Simulation summary

HSE06 on r2SCAN geometries predicts that an O atom (bonded to 1 In, 1 Ga and 2 Zn; 2.88 Å from the defect) at an O vacancy holding two H (charge +2; as one H on metal and a hydroxyl; the missing O was bonded to 2 In, 1 Ga and 1 Zn; nearest metals Ga at 1.9 Å, Zn at 2.1 Å, In at 2.3 Å, In at 2.5 Å and Zn at 3.3 Å) in a-InGaZnO4 model prepared by cooling at 3 K/ps (remark: such values missed their lab check; a learned potential made the glass) has a ¹⁷O quadrupolar coupling constant C_Q of 1.97 MHz. HSE06 on r2SCAN geometries predicts that an O atom (bonded to 2 In, 1 Ga and 1 Zn at 1.99 to 2.25 Å) in amorphous In-Ga-Zn oxide (In:Ga:Zn = 1:1:2) (defect-free, quenched sample 3) (remark: such values missed their lab check; a learned potential made the glass; the sign means little, as η is near 1) has a ¹⁷O quadrupolar coupling constant C_Q of 2.72 MHz. r²SCAN predicts that an O atom (bonded to 1 In, 1 Ga and 1 Zn; to 1 In, 1 Ga and 2 Zn without the defect; 1.51 Å from the defect) at interstitial H (charge +1; as a hydroxyl; nearest metals Zn at 2.3 Å, In at 2.4 Å, Ga at 2.5 Å, Zn at 2.7 Å and In at 3.0 Å) in amorphous phase of In-Ga-Zn-O with 4:2:3 cation stoichiometry (remark: such values missed their lab check; a learned potential made the glass; includes a lasting rearrangement of the glass; the sign means little, as η is near 1) has a ¹⁷O quadrupolar coupling constant C_Q of 2.92 MHz and a η (EFG) of 0.95.